crystal  space group  system  theory  remark  result
extra O atom at an interstitial site near the amorphous HfO$_2$/amorphous In$_3$GaZn$_2$O$_8$ interface  -  in amorphous HfO$_2$, 0.8 Å from interface 2, coordinated by 3 Hf and 1 Zn in charge state 0 and by 3 Hf and 1 Zn in charge state -2  HSE06 hybrid DFT  one site in one model; a metastable level; this method missed its lab check  ε$_{vert}$(-1→-2) − E$_{VBM}$(a-In$_3$GaZn$_2$O$_8$) 3.16 eV; E$_{rel}$ (q: -1 → -2, after the vertical transition) 1.56 eV; ε$_{vert}$(-2→-1) − E$_{VBM}$(a-In$_3$GaZn$_2$O$_8$) 0.48 eV; E$_{rel}$ (q: -2 → -1, after the vertical transition) 1.12 eV; ΔQ = (Σ m$_i$ ΔR_i²)^½ between charge states -1 and -2 5.2 amu^½ Å
the gas-phase silylation IrCl3 + SiHCl3 → Ir(SiCl3)Cl2 + HCl  -  -  transition-state theory with Eckart tunneling on r2SCAN-D4//ωB97X-D3(BJ)  not checked against measurements; overstated, as the saddle lies below the reactants; strong spin-orbit coupling is left out  log10 of the high-pressure-limit rate constant (cm³ molecule⁻¹ s⁻¹) at 100 °C -9.6; log10 of the high-pressure-limit rate constant (cm³ molecule⁻¹ s⁻¹) at 200 °C -9.6; log10 of the high-pressure-limit rate constant (cm³ molecule⁻¹ s⁻¹) at 300 °C -9.7; log10 of the high-pressure-limit rate constant (cm³ molecule⁻¹ s⁻¹) at 400 °C -10.2
aqueous-phase silicon–oxygen bond cleavage by HF$_2$⁻ in hydrogen silsesquioxane modeled as the SiH(OSiH$_3$)$_2$–OSiH$_3$ cluster  -  3 additional explicit water molecules, 1 M etchant, associative pathway, not the lowest path found  r2SCAN-D4/SMD//B3LYP-D4  this method missed its lab check; rough, as a constrained structure stands in for a saddle  Gibbs free energy of activation ΔG‡ at 25 °C for the greatest climb from the reactants or any previously reached minimum 45.2 kJ mol⁻¹
(N$_2$)_i in a-GaZnO (Ga:Zn = 5:1)  -  averaged over sites adjacent to voids, E$_F$ at the CBM, relative to N$_2$ gas  DD-PBE0  a learned potential made the glass; not checked against measurements; without dispersion  energy required to form the defect in charge state 0 1.32 eV
titanium aluminide  P4/mmm, No. 123  L1_0 structure, under hydrostatic tension  DFT (PBEsol)  -  hydrostatic stress σ$_h$ (tension positive) at 0.8% average linear strain 2.75 GPa; hydrostatic stress σ$_h$ (tension positive) at 2% average linear strain 6.37 GPa; hydrostatic stress σ$_h$ (tension positive) at 4% average linear strain 11.2 GPa; hydrostatic stress σ$_h$ (tension positive) at 6% average linear strain 14.9 GPa; hydrostatic stress σ$_h$ (tension positive) at 8% average linear strain 17.5 GPa; hydrostatic stress σ$_h$ (tension positive) at 10% average linear strain 19.4 GPa
α-cristobalite SiO2(101) with 4.9 single silanols per nm²  -  band of the Si-O stretch of O bonded to Hf and Si (mixed with the Hf-O stretch of O bonded to Hf and Si; one mode per cell) at the reacting site after the step O-H* + Hf(OiPr)4 → O-Hf(OiPr)3* + iPrOH, 1.6 nm² cell  rev-vdW-DF2  such values missed their lab check in r2SCAN+rVV10; the product may have lower forms  vibrational frequency in the harmonic approximation 1030 1/cm
zinc-blende ZnS  -  interstitial Cl, in the energetically most favorable arrangement on its migration route  r2SCAN meta-GGA  not checked against measurements  relaxation volume ΔV$_{rel}$ of the -1 charge state, Fermi energy at the valence band edge 27.3 Å3; defect relaxation volume in charge state -1 at E$_F$ = E$_{CBM}$ 18.0 Å3
indium gallium zinc oxide  R3m, No. 160  Pb replacing Ga, ordered host, defect charge +1, defect density 1E20/cm³, carrier scattering of phonons omitted, direction-averaged  r2SCAN + T-matrix and Boltzmann transport  this method missed its lab check on dopants that give free carriers; the defect's scattering is probably a little low; the real, disordered material conducts heat much less well  phononic thermal conductivity k$_{ph}$ at 200 K 28.3 W m-1 K-1; phononic thermal conductivity k$_{ph}$ at 400 K 13.5 W m-1 K-1; phononic thermal conductivity k$_{ph}$ at 600 K 8.95 W m-1 K-1
a-Al$_2$O$_3$ on a-InGaZnO$_4$  -  O vacancy with added H and F (charge +2; 0.6 Å into the amorphous InGaZnO4 from the interface; nearest its centre are F at 1.1 Å, Al at 1.8 Å and H at 2.1 Å) in a stack  PBEsol on HSE06 geometries  atoms' shifts narrowly missed their lab check; one small model of the interface; includes a wider rearrangement of the stack; an unsure alignment  initial-state O 1s BE shift due to the defect for the atom with the higher of 2 distinct values 2.7 Å from its center 1.22 eV; change in initial-state Al 2p binding energy caused by the defect at one atom 2.7 Å from its centre 0.84 eV; change in initial-state O 1s binding energy caused by the defect at one atom 2.8 Å from its centre 1.44 eV; change in initial-state Zn 2p binding energy caused by the defect at one atom 3.2 Å from its centre 0.42 eV; change in initial-state O 1s binding energy caused by the defect at one atom 3.2 Å from its centre 0.57 eV; change in initial-state In 3d binding energy caused by the defect at one atom 3.3 Å from its centre 0.47 eV
amorphous In-Ga-Zn oxide (In:Ga:Zn = 1:1:4)  -  Ga atom (bonded to 4 O; 2.89 Å from the defect) at interstitial H (charge +1; as a hydroxyl; nearest metals Zn at 2.4 Å, Zn at 2.4 Å, Zn at 2.5 Å, Zn at 2.7 Å and In at 2.7 Å)  LAK on r2SCAN geometries  such values missed their lab check; a learned potential made the glass  C_Q(⁷¹Ga) 12.5 MHz
m-zirconia  -  vacancy–Ge complex ($\mathrm{v_{O}}$–$\mathrm{Ge_{Zr}}$), charge +1, spin 1/2, on the O site with 3 Zr at a mean 2.09 Å, about C1 symmetry, nucleus: Zr with 7 O at 2.06 to 2.28 Å, 3.72 Å from the atom with the most spin  DD-PBE0 on HSE06 geometries  this charge is never the stable one; the isotropic part is numerically unsure by about 3 MHz; the isotropic part lacks core polarization  ⁹¹Zr isotropic hyperfine coupling constant -4.38 MHz
the reaction CCHCHCHC* → CHCHC* + CHC* on Al/Cu-terminated θ-CuAl2(101)  -  -  rev-vdW-DF2  this method missed its lab check; the barrier may be too low, as DFT didn't follow the whole path  forward barrier E$_a$,fwd, referenced to the adsorbed reactant 1.31 eV
aqueous-phase reaction between Br2 and AlCl2(NH2)(H2O) forming NH2Br and AlBrCl2(H2O)  -  undissociated solutes at 1 mol L⁻¹ in pure water, no explicit solvent molecules  ωB97M-V/SMD//B3LYP-D4  checked against only a few measurements  change in Gibbs energy on reaction at 25 °C 54.0 kJ mol⁻¹; electronic reaction energy ΔE 60.3 kJ mol⁻¹
SiH$_2$CH$_3$ on the Si-terminated tetragonal MoSi$_2$(112) surface at an initial F coverage of 16.9 atoms/nm²  -  surface cell area 1.24 nm²  RPBE//rev-vdW-DF2  the same calculation in rev-vdW-DF2 missed its lab check on clean surfaces; the surface itself rearranges; the layer rearranges into a higher form than its reference, and a lower one may exist; an adsorbed state may be short-lived; the layer has a lower arrangement that the search missed; may include a further rebuilding of the surface  formation energy relative to CH$_4$(g), SiH$_4$(g) and H$_2$(g) 1.58 eV; change in adsorption energy relative to the clean surface (positive = weaker binding) 1.74 eV
hydroxylated (-111) face of monoclinic-phase HfO$_2$ with singly coordinated OH at 2.3 nm⁻² and bridging OH at 2.3 nm⁻²  -  band of the C-H stretch of CH2 bonded to C and Ga (mixed with the C-H stretch of CH3 bonded to C; the higher in wavenumber of 2 such; one mode per cell) at the reacting site after the step O-H* + GaEt3 → O-GaEt2* + C2H6, cell area 1.3 nm²  DFT (PBEsol)  not checked against measurements; the product may have lower forms; rough, from few k-points  infrared intensity per cell, sum of the two in-plane polarizations 15 km/mol
outward diffusion of S at the Si-terminated MnP-type RhSi(011) surface  -  axes b < a < c, 1.3 S atoms/nm², from its most stable site up to 2.15 Å deep to that on the surface  rev-vdW-DF2  not checked against measurements; metastable, as a structure with a displaced host atom lies over 1 eV lower; the saddle leads to a state with a displaced host atom; not the effective barrier, as the route passes a lower minimum that would trap the atom  saddle-point energy relative to the initial site, ZPE not included 0.18 eV
the aqueous oxidation of the Si-H bond of Si(SiH3)(OH)2-H (a cluster model of silicon) by H2O2 with NH3  -  3 further explicit waters, etchant at 1 mol/L, its parts already together, multistep oxidation  PBE0-D3(BJ)/SMD//B3LYP-D4  this method missed its lab check  ΔG of the reactant complex vs. separated reactants (25 °C) 16.9 kJ mol⁻¹; activation free energy from the separated reactants to the first transition state (Si–O bond formation) at 25 °C 53.2 kJ mol⁻¹; ΔG(separated reactants → intermediate adduct) at 25 °C 27.0 kJ mol⁻¹; free energy of the second transition state (H–O bond forming, Si–H and O–O bonds breaking, hydrogen transfer) with respect to the isolated reactants at 25 °C 57.4 kJ mol⁻¹; ΔG$_{PC}$ relative to isolated reactants (T = 25 °C) -427.6 kJ mol⁻¹
SiH$_2$I$_2$ on TaSi$_2$(10-12) with Si termination and an I precoverage of 6.5 per nm²  -  surface cell area 1.53 nm²  RPBE//rev-vdW-DF2  the same calculation in rev-vdW-DF2 missed its lab check on clean surfaces; the surface itself rearranges; an adsorbed state may be short-lived; it may split as it lands; the search may have missed a lower arrangement of the layer  energy of adsorption (negative = exothermic) 0.16 eV
gas-phase dissociative electron attachment e⁻ + PMe2(tBu) → PMe(tBu)⁻ + CH3  -  -  B2GP-PLYP-D3(BJ)//ωB97X-D3(BJ)  not checked against measurements  0 K thermochemical limit for the reaction 2.30 eV
Ta substituting for Cu at the coincidence interface of Al-terminated θ-CuAl2(001) with O-terminated α-quartz SiO2(0001)  -  one solute atom per 1.08 nm², matched at 3:5 surface cells, rotated by 15°, SiO2 strained by 3.5% and -0.4%  DFT (PBEsol)  not checked against measurements; an idealized interface, with no sites tried inside the SiO2; the partner has distorted  impurity segregation energy at the most favourable site with respect to a substitutional lattice site in bulk CuAl$_2$ (negative = exothermic) -1.01 eV
reactant complex of the gas-phase protolysis Hf(N(CH3)2)4 + CH3CH(CH3)OH → Hf(CH3CH(CH3)O)(N(CH3)2)3 + HN(CH3)2  -  multiplicity = 1  ωB97X-D3(BJ)  -  interatomic distance R(Hf-N) for the bond cleaved during the reaction 2.10 Å; Mayer bond order of the Hf–N bond broken in the reaction 0.88; interatomic distance R(H-O) for the bond cleaved during the reaction 0.97 Å; Mayer bond order of the H–O bond broken in the reaction 0.90; Hf–O distance (bond formed in the reaction) 2.44 Å; Mayer bond order of the new Hf–O bond made by the reaction 0.28
wurtzite AlN co-doped with Mg (16.7% of cation sites) and Ti (16.7% of cation sites)  -  (0001) epitaxial film, -2% biaxial strain, alloy modeled by one Al$_{32}$Mg$_8$Ti$_8$N$_{48}$ SQS, polarization reversal of 48 formula units along the lowest path found without constraints  DFT-LDA  not checked against measurements  ferroelectric switching barrier 80.8 meV per formula unit
Ta at the Σ9 (114)[1-10] symmetric tilt grain boundary in fcc Cu  -  one solute atom per 1.08 nm²  r2SCAN meta-GGA  not checked against measurements  FS segregation energy with the solute staying at the site exposed by cleavage, substitutional site in bulk Cu as zero (negative = bound) -0.04 eV
alpha-alumina  R-3c, No. 167  Y–La complex ($\mathrm{Y_{Al}}$–$\mathrm{La_{Al}}$), charge 0, atom: O with 2 Al at 1.80 to 1.92 Å, 1 La at 2.15 Å and 1 Y at 2.22 Å, 2.1 Å from the defect  HSE06 ΔSCF on r2SCAN geometries  such values missed their lab check  O 1s core-level shift relative to the perfect crystal -0.91 eV